DFT-r2SCAN gives a (100)-oriented surface of Zr6In2N in Fm-3m a surface energy per unit area of 1.56 J/m^2.
r2SCAN+D4 predicts that a (001)-oriented surface of RhI3 in C2/m has an ionization potential (IP) of 5.78 eV.
DFT-HSE06 predicts that Ba8Bi15AsO48 in P312 has a calculated Eg^SOC of 2.69 eV.
DFT-r2SCAN predicts that La2Ni4GeSb3 in P4mm has a formation energy of -0.69 eV/atom.